compound & symmetry & case & functional & remark & result \\
\hline
FeNiPBr & P3m1 & - & MACE-MPA-0 (machine-learned potential) & - & C$_{11}$ 109.9 GPa; C$_{12}$ 54.64 GPa; C$_{13}$ 13.25 GPa; C$_{33}$ 67.97 GPa; C$_{44}$ -28.26 GPa \\
face-centered cubic columbium & - & - & DFT-PBE & doubtful: the cell is unstable against strain in DFT & C$_{11}$ -18.47 GPa; C$_{12}$ 255.4 GPa; C$_{44}$ -51.48 GPa \\
LiBS2 & P3m1 & - & SevenNet-l3i5 (machine-learned potential) & - & C$_{11}$ 64.83 GPa; C$_{12}$ 91.32 GPa; C$_{13}$ 20.88 GPa; C$_{33}$ 138.2 GPa; C$_{44}$ 15.70 GPa \\
As$_{2}$K$_{2}$PbZn & P$\bar{6}$m2 & - & PET-OMat-S (machine-learned potential) & doubtful: the cell is unstable against strain in DFT & C$_{11}$ 44.72 GPa; C$_{12}$ 47.94 GPa; C$_{13}$ 7.58 GPa; C$_{33}$ 23.29 GPa; C$_{44}$ 6.95 GPa \\
AlAsGa$_{2}$N$_{4}$ & P$\bar{4}$2m & - & PET-OMat-S (machine-learned potential) & - & C$_{11}$ 197.4 GPa; C$_{12}$ 114.9 GPa; C$_{13}$ 113.0 GPa; C$_{33}$ 187.1 GPa; C$_{44}$ -130.7 GPa \\
HfZr2VO8 & I-42m & - & PET-OMat-S (machine-learned potential) & - & C$_{11}$ 346.3 GPa; C$_{12}$ 167.0 GPa; C$_{13}$ 90.22 GPa; C$_{33}$ 272.9 GPa; C$_{44}$ 15.06 GPa \\
CsCl-type IrZr & - & - & DFT (r2SCAN) & doubtful: the cell is unstable against strain in DFT & C$_{11}$ 168.1 GPa; C$_{12}$ 217.9 GPa; C$_{44}$ 55.84 GPa \\
RuTaZn$_{2}$ & Fm$\bar{3}$m & - & DFT-PBE & doubtful: the cell is unstable against strain in DFT & C$_{11}$ 151.0 GPa; C$_{12}$ 197.2 GPa; C$_{44}$ 134.8 GPa \\
AuGaSi & F-43m & - & PET-OMat-S (machine-learned potential) & - & C$_{11}$ 66.25 GPa; C$_{12}$ 69.79 GPa; C$_{44}$ -30.60 GPa \\
BCPr & I4mm & - & PET-OMat-S (machine-learned potential) & - & C$_{11}$ 141.9 GPa; C$_{12}$ 43.42 GPa; C$_{13}$ 9.51 GPa; C$_{33}$ 286.1 GPa; C$_{44}$ -17.19 GPa \\
Ag4AsBr & No. 166 & - & PET-MAD-S 1.6 (machine-learned potential) & - & C$_{11}$ 50.16 GPa; C$_{12}$ 41.39 GPa; C$_{13}$ 26.11 GPa; C$_{33}$ 30.79 GPa; C$_{44}$ -8.05 GPa \\
mercury(II) sulfate & F$\bar{4}$3m & - & PBEsol+U & doubtful: the cell is unstable against strain in DFT & C$_{11}$ 54.84 GPa; C$_{12}$ 58.46 GPa; C$_{44}$ -9.88 GPa \\
zinc blende mercury monoxide & - & - & DFT (r2SCAN) & - & C$_{11}$ 98.93 GPa; C$_{12}$ 97.56 GPa; C$_{44}$ -9.23 GPa \\
LaNb$_{2}$O$_{8}$Y & I$\bar{4}$ & - & SevenNet-l3i5+D3(BJ) (machine-learned potential) & - & C$_{11}$ 203.5 GPa; C$_{12}$ 116.6 GPa; C$_{13}$ 74.49 GPa; C$_{33}$ 174.4 GPa; C$_{44}$ 34.16 GPa \\
AlHf2NbO8 & I-4 & - & DFT-PBEsol & doubtful: the cell is unstable against strain in DFT & C$_{11}$ 421.9 GPa; C$_{12}$ 175.2 GPa; C$_{13}$ 115.3 GPa; C$_{33}$ 347.7 GPa; C$_{44}$ -55.60 GPa \\
AgAuGa$_{2}$ & Fm$\bar{3}$m & - & MACE-MPA-0 (machine-learned potential) & - & C$_{11}$ 67.06 GPa; C$_{12}$ 71.45 GPa; C$_{44}$ -1.35 GPa \\
CdS$_{3}$Se$_{3}$Sn$_{3}$Zn$_{2}$ & P31m & - & PET-OMAD-S (machine-learned potential) & - & C$_{11}$ 53.50 GPa; C$_{12}$ 26.25 GPa; C$_{13}$ 25.76 GPa; C$_{33}$ 61.84 GPa; C$_{44}$ -20.01 GPa \\
alpha-NaFeO2-type sodium indate & - & on the lattice of CuInO2 & PET-OMat-S (machine-learned potential) & - & C$_{11}$ 167.5 GPa; C$_{12}$ 91.91 GPa; C$_{13}$ 122.9 GPa; C$_{33}$ 333.8 GPa; C$_{44}$ -89.58 GPa \\
Al$_{3}$RuTa$_{4}$ & Im$\bar{3}$m & - & DFT-PBEsol & doubtful: the cell is unstable against strain in DFT & C$_{11}$ 124.6 GPa; C$_{12}$ 219.0 GPa; C$_{44}$ 48.23 GPa \\
body-centered cubic nickel & - & - & DFT-PBEsol & doubtful: the cell is unstable against strain in DFT & C$_{11}$ 168.9 GPa; C$_{12}$ 244.0 GPa; C$_{44}$ 172.6 GPa \\
P$_{2}$RuZn & R3m & - & PET-OMat-S (machine-learned potential) & - & C$_{11}$ 108.3 GPa; C$_{12}$ 103.8 GPa; C$_{13}$ 73.24 GPa; C$_{33}$ 99.41 GPa; C$_{44}$ 0.63 GPa \\
RbAgI2 & P-3m1 & - & SevenNet-l3i5 (machine-learned potential) & - & C$_{11}$ 16.91 GPa; C$_{12}$ 16.10 GPa; C$_{13}$ 9.42 GPa; C$_{33}$ 26.99 GPa; C$_{44}$ -2.57 GPa \\
Mo & Fm-3m & - & MACE-MPA-0 (machine-learned potential) & doubtful: the cell is unstable against strain in DFT & C$_{11}$ 74.07 GPa; C$_{12}$ 256.6 GPa; C$_{44}$ -57.50 GPa \\
CdO$_{2}$Zn & P$\bar{6}$m2 & on the lattice of MgZnO2 & MACE-MPA-0 (machine-learned potential) & - & C$_{11}$ 302.6 GPa; C$_{12}$ 376.5 GPa; C$_{13}$ 196.2 GPa; C$_{33}$ 472.5 GPa; C$_{44}$ 35.55 GPa \\